orthorhombic In2Sr5 in Ibam by DFT (r2SCAN) → Re εr at 633 nm wavelength -5.2, imaginary part of the dielectric constant at a wavelength of 633 nm 14
Mn3Fe in P4/mmm by DFT (r2SCAN) → Re εr at 633 nm wavelength -3.1, imaginary part of the dielectric constant at a wavelength of 633 nm 36
hexagonal Cu2CaSi in P6_3/mmc by DFT (r2SCAN) → Re εr at 633 nm wavelength -6.8, imaginary part of the dielectric constant at a wavelength of 633 nm 13
Hf4Co3Ru in I4/mmm by DFT (r2SCAN) → Re εr at 633 nm wavelength 10, imaginary part of the dielectric constant at a wavelength of 633 nm 14
tetragonal Ga4InPt3Ca2 in P-4m2 by DFT (r2SCAN) → Re εr at 633 nm wavelength -11, imaginary part of the dielectric constant at a wavelength of 633 nm 13
monoclinic Zn2Au2AgCu2 in C2/m by DFT (r2SCAN) → Re εr at 633 nm wavelength -17, imaginary part of the dielectric constant at a wavelength of 633 nm 5.7
hexagonal CrLaGe3 in P6_3/mmc by DFT (r2SCAN) → Re εr at 633 nm wavelength 12, imaginary part of the dielectric constant at a wavelength of 633 nm 28
orthorhombic Ga5PdSc6 in Cmmm by DFT (r2SCAN) → Re εr at 633 nm wavelength 1.3, imaginary part of the dielectric constant at a wavelength of 633 nm 22
Sr3Fe2RuO9 in P-3m1 by r²SCAN+U → Re εr at 633 nm wavelength 8.1, imaginary part of the dielectric constant at a wavelength of 633 nm 2.0
orthorhombic Ti2Si3 in Fmmm by DFT (r2SCAN) → Re εr at 633 nm wavelength 3.3, imaginary part of the dielectric constant at a wavelength of 633 nm 20
rhombohedral La8P3OS4 in R-3m by r²SCAN+rVV10 → Re εr at 633 nm wavelength 1.8, imaginary part of the dielectric constant at a wavelength of 633 nm 1.2
hexagonal Ni5Sc in P6/mmm by DFT (r2SCAN) → Re εr at 633 nm wavelength -6.0, imaginary part of the dielectric constant at a wavelength of 633 nm 23